We ran r2SCAN on GaMg₃Sr in #129 and found that its magnetization M is 0.0 Bohr magnetons per atom. We ran r2SCAN on Ag₂Li₂Sr in #139 and found that its magnetization M is 0.0 Bohr magnetons per atom. We ran r2SCAN on BePd₂SiY in #107 and found that its magnetization M is 0.0 Bohr magnetons per atom. When BaH₄I₄Sr₃ in #99 is calculated with r2SCAN+rVV10, the magnetization M is 0.0 Bohr magnetons per atom.